Computed values

compound & functional & energy barrier for the surface reaction from the adsorbed initial state [eV] \\
\hline
Ru(CH2CHCHCH2)(ads) → Ru(ads) + CH2CHCHCH2(ads) on Ru(0001) & RPBE//rev-vdW-DF2 & 0.73 \\